{"compound": "AlGa₂P₃", "space_group": "Imm2", "system": "at 8 gigapascals", "method": "GLLB-SC", "calculated min. direct gap [eV]": 2.829}